DFT results

Calculations on Al2AsIn2N3 in Pm ((001) biaxial strain, ε = -1%) with DFT (PBEsol) yield a density of states within about 0.2 eV of the Fermi level of 0.126 states/eV per atom, an energy relative to the unstrained cell of 2.106 meV/atom and a mean in-plane stress, positive in tension of -2.168 GPa.

Calculations on Au2Si2Y in I4/mmm with DFT (LDA) (remark: without LO-TO splitting) yield a top optical phonon of 513 cm-1.